Task: estimate the r²SCAN+rVV10 shifted to the HSE06 gap result for Zn2(TeO3)Cl2 (Pccn).
Answer: refractive index n_a at 589 nm 1.89, n (E ∥ b, λ = 589 nm) 1.89 and n_c(589 nm) 1.87